First-principles data

ωB97M-V/SMD//B3LYP-D4 run on the aqueous oxidation of the In-As bond of In(OH)2(H2O)-AsH2 (a cluster model of InAs) by H2O2, 1 further explicit water, etchant at 1 mol/L, a second alternative to the lowest path found, multistep oxidation (remark: this method missed its lab check; probably too high, as this functional overestimates saddles with a long O-O bond; the metal has fewer neighbors than in many solids, so may react far more easily than its film; the metal may hold too few waters; ωB97M-V's barriers on metals are below measured ones) finished: Δ‡G at 25 °C (greatest increase from the reactants or any preceding local minimum) = 130.2 kJ/mol
PBEsol run on Cu (space group Fm-3m), randomly placed Ge atoms on Cu sites, 2.9 per 100 lattice sites finished: root mean square deviation (RMSD) of atomic positions from the lattice sites = 0.03 angstrom, maximum principal strain relative to the perfect crystal at equal volume, in any cell, ±2 percentage points = 0.4 %
rev-vdW-DF2 run on W(NtBu)2(NMe2)2 adsorbed on bare Pt(111), coverage 0.60 per nm², intact finished: shortest interfacial W-Pt bond, adsorbate W to substrate Pt = 2.62 angstrom
B3LYP-D4/C-PCM run on OH⁻-mediated Ge–Se bond scission in the GeSe model cluster GeH2(OH)-SeGeH3 in water, 3 further explicit waters, etchant at 1 mol/L, direct path with no adduct (remark: this method missed its lab check) finished: free energy difference at 25 °C between the two points that fix the ωB97M-V barrier (upper minus lower) = 48.8 kJ/mol
rev-vdW-DF2 run on unmodified tantalum (110), ordered monolayer of the carboxylic acid C12H24O3 (R-COOH → RCOO* + ½ H2, R = 11-hydroxyundecyl), 4.35 molecules per nm², 1 per cell (remark: this kind of calculation missed its lab check; such changes were mostly too negative; a carboxylate has bent over, and binds through its carbon too) finished: Φ_coated − Φ_uncoated = -1.19 eV
r2SCAN+rVV10 run on wurtzite AlN with Zn on 8.33% of the cation sites and Sn on 8.33% of the cation sites, stress-free, one quasi-random Al40Zn4Sn4N48 cell, lowest unconstrained path found for polarization reversal in 48 formula units (remark: not checked against measurements) finished: activation barrier for ferroelectric switching = 93.4 meV per formula unit
r2SCAN on HSE06 geometries run on m-HfO2, Nb_Hf–Ca_Hf, charge -2, spin 1/2, about C1 symmetry finished: N↑ − N↓ summed over all Ca atoms = 0.00 electrons, N↑ − N↓ summed over all Hf atoms = 0.06 electrons, N↑ − N↓ summed over all Nb atoms = 0.73 electrons, N↑ − N↓ summed over all O atoms = 0.21 electrons
r2SCAN run on Al7BN8 (space group Cm), point defect P_N, an ordered alloy, on the 2a site with 1 B + 3 Al neighbours at a mean 1.83 Å (remark: this charge state isn't settled; may be far off, from a poor partition) finished: phosphorus Bader net charge at a total defect charge of -2 = -2.10 e
optB88-vdW//rev-vdW-DF2 run on reaction Hf(N(CH3)2)2Cp(NH)* + H* → Hf(N(CH3)2)Cp(NH)* + HN(CH3)2* on Hf/N-terminated HfN(100) (remark: this method puts whole depositions too far uphill) finished: ΔE_rxn (species adsorbed separately) = 0.46 eV
r2SCAN run on amorphous In-Zn mixed oxide with a molar In-to-Zn ratio of 5:1, O atom (bonded to 4 In; 3.22 Å from the defect) at an O vacancy holding two H (charge +2; as one H on metal and a hydroxyl; the missing O was bonded to 2 In and 1 Zn; nearest metals Zn at 1.8 Å, In at 2.2 Å, In at 2.5 Å, In at 3.4 Å and In at 3.4 Å) (remark: such values missed their lab check; a learned potential made the glass) finished: ¹⁷O NMR quadrupolar coupling parameter C_Q = 1.66 MHz, asymmetry ηQ of the quadrupole coupling tensor = 0.67
r2SCAN + defect scattering theory run on Al2Sc (space group Fd-3m), V_Sc–C_i (remark: not checked against measurements; a host atom left its site as it relaxed; only metastable, as the same atoms are lower as a pair) finished: residual resistivity increase per at.% of defects, dilute limit = 56.4 μΩ cm per at.%
r2SCAN+rVV10//rev-vdW-DF2 run on the reaction SiH2Cl2* → SiHCl2* + H* on Si-terminated TaSi2(10-12) precovered with 6.5 I per nm², 1.53 nm² cell (remark: the same calculation in rev-vdW-DF2 missed its lab check on clean surfaces' barriers; the surface itself rearranges; the layer rearranges into a higher form than its reference, and a lower one may exist; an adsorbed state may be short-lived; the barrier may be too high, as the path starts above the reactants' lowest state; the search may have missed a lower arrangement of the layer) finished: reverse activation barrier from the separately adsorbed products = 2.23 eV